Computed values

Calculations on a gallium dopant on a germanium site in SrAl2Ge2O8 (space group P-3) (25% Ga) with PBEsol yield a net spin moment of the cell of 1 μB and a largest spin moment on one atom of 0.331 μB.

Calculations on BPSe4 (space group I-4) with HSE06 yield a formation energy of -0.13 eV/atom.